First-principles data

bare TiN(100), reaction Mo(CO)6 → Mo(CO)5* + CO* at a full inhibitor layer of butylphosphonic acid (bound by BuPO3H2 → PC4H10O3* + ½ H2; 5.6 per nm²), less one molecule per cell,, 1.78 nm² cell, gas at 10 Pa
functional: transition-state theory on r2SCAN+rVV10
remark: not checked against measurements; a surface atom is drawn up, over an unknown barrier; from a constrained structure, not a true saddle; its electronic state is in doubt; with estimated vibrations
log10(ν / s⁻¹) of the reaction out of the adsorbed state at 250 °C: 10.6
log10 of the first-order rate constant for reaction of the adsorbed species, in s⁻¹, at 250 °C: -43.3

amorphous SiO2 with 4.1 OH/nm², reaction O-H* + Ir(MeCp)(chd) → O-Ir(MeCp)(chd·H)* (Ir(MeCp)(chd) = (1,3-cyclohexadiene)(methylcyclopentadienyl)iridium) at a full inhibitor layer of (dimethylamino)trimethylsilane (bound by SiMe3(NMe2) + H* → SiC3H9* + C2H7N; 2.8 per nm²), A = 1.45 nm² per cell
functional: HSE06-D3(BJ)//r2SCAN+rVV10
remark: not checked against measurements; from a constrained structure, not a true saddle; one patch of a glass that a learned potential made; the slab has a lower form
ΔE‡ relative to the separated reactants: 5.08 eV
surface reaction barrier starting from the adsorbed state: 5.76 eV
increase in TS energy caused by the inhibitor, relative to the uninhibited surface, each at its best site: 5.15 eV

amorphous HfO2 with 6.7 OH/nm², tricarbonyl(cycloheptatriene)molybdenum adsorbed, A = 1.19 nm² per cell
functional: r2SCAN+rVV10
remark: one patch of a glass that a learned potential made
adsorption-induced dipole moment per cell, positive if its positive end points away from the surface: 0.28 e Å
ZPE correction to the adsorption energy: 0.03 eV
adsorption entropy from harmonic vibrational frequencies at 250 °C and 1 bar: -200 J/(mol K)

pristine Ru(0001), reaction [C9H15N2]* + Hf(NMe2)4 → NMe2* + [C9H15N2]Hf(NMe2)3* (Hf(NMe2)4 = tetrakis(dimethylamido)hafnium) at a full inhibitor layer of 1,3-diisopropylimidazol-2-ylidene (bound by IiPr → C9H15N2* + ½ H2; 1.9 per nm²), cell footprint 1.57 nm², gas pressure set to 10 Pa
functional: transition-state theory on rev-vdW-DF2//r2SCAN+rVV10
remark: not checked against measurements; from a constrained structure, not a true saddle; the final products' energy is unknown; with estimated vibrations
log10 of the net rate per site in s⁻¹ at 150 °C, ignoring competing reactions: -50.3
log10 of the net rate per site in s⁻¹ at 250 °C, ignoring competing reactions: -42.0
log10 of the net rate per site in s⁻¹ at 350 °C, ignoring competing reactions: -36.3

amorphous Al2O3 with 7.2 OH/nm², reaction Ru(PhEt)(Et-chd) → Ru(PhEt)* + Et-chd (Ru(PhEt)(Et-chd) = (1-ethyl-1,4-cyclohexadiene)(ethylbenzene)ruthenium), cell footprint 1.11 nm², gas pressure set to 10 Pa
functional: transition-state theory on optB88-vdW//r2SCAN+rVV10
remark: r2SCAN+rVV10 missed its lab check on sticking probabilities; a lower path may exist; an upper limit; from a constrained structure, not a true saddle; one patch of a glass that a learned potential made; the slab has a lower form; with estimated vibrations
log10 of the net rate per site in s⁻¹ at 150 °C, ignoring competing reactions: -17.0
log10 of the net rate per site in s⁻¹ at 250 °C, ignoring competing reactions: -13.2
log10 of the net rate per site in s⁻¹ at 350 °C, ignoring competing reactions: -11.5
log10 of the net rate per site in s⁻¹ at 450 °C, ignoring competing reactions: -10.2

pristine W(110), reaction MoOCl4 → MoOCl3* + Cl* at a full inhibitor layer of aniline (bound by aniline → C6H6N* + ½ H2; 2.7 per nm²), cell footprint 1.48 nm², gas pressure set to 10 Pa
functional: transition-state theory on r2SCAN+rVV10
remark: not checked against measurements; with estimated vibrations
log10 of the net rate per site in s⁻¹ at 250 °C, ignoring competing reactions: -14.3
log10 of the net rate per site in s⁻¹ at 400 °C, ignoring competing reactions: -8.2
log10 of the net rate per site in s⁻¹ at 550 °C, ignoring competing reactions: -4.3

bare Cu(111), reaction HfCl4 → HfCl3* + Cl* at a full inhibitor layer of 1-hexene (bound by BuCHCH2 → C6H11* + ½ H2; 2.7 per nm²), 1.48 nm² cell, gas at 10 Pa
functional: transition-state theory on optB88-vdW//r2SCAN+rVV10
remark: not checked against measurements; the inhibitors move aside, over an unknown barrier; the top may be a constrained point on the way into the layer; with estimated vibrations
log10 of the first-order rate constant for reaction of the adsorbed species, in s⁻¹, at 250 °C: 11.0
log10 of the back-reaction rate constant in s⁻¹ at 250 °C: 10.1
lg(r_f / s⁻¹) per site, reverse reaction excluded, T = 250 °C: 4.0

amorphous MoO3 with 4.1 OH per nm² (a model of molybdenum's native oxide), reaction Ru(EtCp)2 → C14H17Ru* + H* (by C-H scission; Ru(EtCp)2 = bis(ethylcyclopentadienyl)ruthenium) at a full inhibitor layer of pyridine (bound by pyridine → C5H4N* + H*; 2.0 per nm²), less one molecule per cell,, 1.46 nm² cell, gas at 10 Pa
functional: transition-state theory on optB88-vdW//r2SCAN+rVV10
remark: not checked against measurements; an unconfirmed saddle; its electronic state is in doubt; one patch of a glass that a learned potential made; the product can fall back, so it assumes a further step that takes 1 s; with estimated vibrations
log10 of the net rate per site in s⁻¹ at 150 °C, ignoring competing reactions: -19.3
log10 of the net rate per site in s⁻¹ at 250 °C, ignoring competing reactions: -18.3
log10 of the net rate per site in s⁻¹ at 350 °C, ignoring competing reactions: -17.6